{"formula": "the gas-phase dissociation CHFClBr → CHFBr + Cl", "xc": "r2SCAN-D4//ωB97X-D3(BJ)", "remark": "not checked against measurements", "D_0 [eV]": 3.31}
{"formula": "gaseous InCl2(NEt2)⁻", "case": "doublet, anion of: dichloro(diethylamido)indium", "xc": "ωB97X-D3(BJ)", "centre-to-ligand In–Cl distance [Å]": 2.457, "distance between In and N [Å]": 2.115, "angle subtended at In by two Cl atoms [deg]": 106, "smallest Cl–In–N valence angle [deg]": 103, "maximum bond angle θ(Cl-In-N) [deg]": 108}
{"formula": "Al3V", "sg": "I4/mmm", "case": "V vacancy, D022 structure", "xc": "LAK + defect scattering theory", "remark": "not checked against measurements; only the initial slope, as a whole at.% may add far less", "isotropic average of the dilute-limit defect resistivity per at.% [μΩ cm per at.%]": 150}
{"formula": "amorphous In-Ga-Zn oxide (In:Ga:Zn = 3:1:2)", "case": "Zn atom (bonded to 4 O at 1.90 to 2.06 Å), defect-free, quenched sample 4", "xc": "r²SCAN", "remark": "such values missed their lab check; a learned potential made the glass", "⁶⁷Zn C_Q [MHz]": 33.8, "EFG asymmetry parameter η": 0.50}
{"formula": "cubic CoAl", "sg": "Pm-3m", "xc": "r²SCAN", "remark": "run without spin, though r2SCAN would give the crystal moments", "average Bader charge of Co [e]": -2.05, "average Bader charge of Al [e]": 2.05}
{"formula": "zincblende InP", "case": "Pt(In), charge -1, no free-carrier scattering", "xc": "r2SCAN + T-matrix and Boltzmann transport", "remark": "this method missed its lab check on dopants that give free carriers; the defect's scattering is probably a little low; rough, as its electronic state depends on the k-points", "lattice thermal conductivity at room temperature for a defect concentration of 1 × 10¹⁷ cm⁻³ [W/(m·K)]": 63.5, "kL (300 K, defect conc. 1e18 cm⁻³) [W/(m·K)]": 58.3, "300 K lattice thermal conductivity at a defect density of 1E19 cm-3 [W/(m·K)]": 40.1, "lattice contribution to the thermal conductivity at room temperature with 1 × 10²⁰ defects per cm³ [W/(m·K)]": 19.5, "κL at room temperature with 1 × 10²¹ defects/cm³ [W/(m·K)]": 7.88}
{"formula": "bare Ru(0001)", "case": "tris(dimethylamino)silane adsorbed on a full inhibitor layer of aniline (bound by aniline → C6H6N* + ½ H2; 1.9 per nm²), 1.57 nm² cell", "xc": "transition-state theory on r2SCAN+rVV10", "remark": "not checked against measurements; with estimated vibrations", "Arrhenius activation energy of molecular desorption at 250 °C [eV]": 0.87, "log10 of the pre-exponential factor for molecular desorption in s⁻¹ at 250 °C": 18.3, "decadic logarithm of the molecular desorption rate constant in s⁻¹ at 150 °C": 8.0, "decadic logarithm of the molecular desorption rate constant in s⁻¹ at 250 °C": 10.0, "decadic logarithm of the molecular desorption rate constant in s⁻¹ at 350 °C": 11.3}
{"formula": "amorphous In-Ga-Zn oxide (In:Ga:Zn = 4:2:3)", "case": "O atom (bonded to 3 In and 1 Ga; 2.89 Å from the defect) at an O vacancy (charge 0; the missing O was bonded to 2 In, 1 Ga and 1 Zn; nearest metals In at 1.7 Å, Zn at 1.9 Å, In at 2.5 Å, Ga at 2.6 Å and Zn at 3.5 Å)", "xc": "r²SCAN", "remark": "such values missed their lab check; a learned potential made the glass; it may ionize in a larger cell; the sign means little, as η is near 1", "C_Q (e²qQ/h) of ¹⁷O [MHz]": 3.07, "EFG asymmetry parameter η": 0.90}
{"formula": "thermal ALD of RuSi on Ru/Si-terminated CsCl-type RuSi(110) from Ru(EtCp)2, then SiH3N(CH3)2", "case": "doses: 10 Pa for 2 s then 100 Pa for 10 s, with 5 s purges", "xc": "a mean-field microkinetic model on RPBE//rev-vdW-DF2 (worse than guessing on published processes)", "remark": "this model missed its lab check; growth from the precursor alone may be false; the model has no sink for the precursor's carbon, so any that stays limits growth; no growth of RuSi, with solid C favoured; that may be false, as this functional puts deposition too far uphill", "net areal density of Ru atoms added per cycle at 100 °C [atoms/nm²]": 0.00, "net areal density of Si atoms added per cycle at 100 °C [atoms/nm²]": 0.00}
{"formula": "substrate-free ZrO₂ film 5 cation layers thick, cut parallel to the (-111) plane of the monoclinic P21/c crystal", "case": "with 3 H2O taken up on each face per 44 Å² cell", "xc": "r2SCAN on r2SCAN+rVV10 geometries", "remark": "not checked against measurements; sensitive to the arrangement of H", "absolute difference in E_vac between the top and bottom surfaces [eV]": 0.00}
{"formula": "amorphous InGaZnO_x (In/Ga/Zn molar ratio 1/2/1)", "case": "O atom (bonded to 3 Ga; 3.26 Å from the defect) at an O vacancy (charge 0; the missing O was bonded to 2 Ga and 1 Zn; nearest metals Zn at 1.6 Å, Ga at 1.6 Å, Ga at 1.6 Å, Ga at 3.1 Å and Ga at 3.3 Å)", "xc": "r²SCAN", "remark": "such values missed their lab check; a learned potential made the glass", "C_Q (e²qQ/h) of ¹⁷O [MHz]": 5.71, "EFG asymmetry parameter η": 0.27}
{"formula": "T-phase (P42/nmc) Hf₀.₅Zr₀.₅O₂ (101) film with 10 layers of metal ions and vacuum on both sides", "case": "indexed on a 3.6 × 3.6 × 5.2 Å cell, Hf and Zr in alternate planes, bare", "xc": "r2SCAN+rVV10", "remark": "the same calculation in HSE06 missed its lab check; the k-mesh can miss a band edge", "bulk-referenced ionization potential (average of the two surfaces) [eV]": 7.60}
{"formula": "wurtzite BeO", "sg": "P63mc", "case": "interstitial H, charge +1", "xc": "r2SCAN + T-matrix", "remark": "not checked against measurements; the defect's scattering is probably a little low; a weak resonance can come from the cell's size; rough, as an atom is too loosely held to be harmonic", "frequency of resonant phonon scattering [THz]": 4.1}
{"formula": "gas-phase reaction TiBr4 + NH3 → TiBr3(NH2) + HBr", "xc": "PBE0-D3(BJ)", "absolute wavenumber of the transition state's imaginary normal mode [cm-1]": 324, "length of the N-H bond being cleaved at the first-order saddle point [Å]": 1.242, "length of the Ti-Br bond being cleaved at the first-order saddle point [Å]": 3.737, "dTS(Br-H), forming bond [Å]": 1.723, "dTS(Ti-N), forming bond [Å]": 1.970}
{"formula": "CNH adsorbed on Si-terminated C54-TiSi2(111)", "xc": "rev-vdW-DF2", "remark": "this method missed its lab check; the surface itself rearranges", "formation energy referenced to gas-phase CH₄, NH₃ and H₂ [eV]": 2.09}
{"formula": "wurtzite AlN", "sg": "P63mc", "case": "Si on Al's site, charge 0, spin 1/2, about Cs symmetry, nucleus: Si with 4 N at 1.80 to 1.89 Å, part of the defect and with the most spin", "xc": "HSE06", "remark": "this charge is never the stable one; the isotropic part lacks core polarization", "Fermi-contact hyperfine coupling a for silicon-29 [MHz]": -110, "anisotropic part b of the silicon-29 hyperfine interaction (where A∥ = a + 2b) [MHz]": -21.0}